Crystal  Symmetry  Method  Result
cubic sodium tungsten bronze (NaWO$_{3}$)  -  r2SCAN+U  unscreened plasma energy of free electrons 3.63 eV; lowest plasmon 2.49 eV; width of clear window above plasmon 1.76 eV; plasmonic quality −ε1/ε2 at 633 nm 2.6; sunlight absorbed by an opaque piece 35 %; daylight through a 10 nm film 89 %
Cu$_{3}$Ag  #12  r²SCAN  unscreened plasma energy of free electrons 7.94 eV; least unscreened plasma energy over polarisations 7.80 eV; plasmonic quality −ε1/ε2 at 633 nm 1.5; sunlight absorbed by an opaque piece 19 %; daylight through a 10 nm film 41 %; width of hyperbolic range 0.00 eV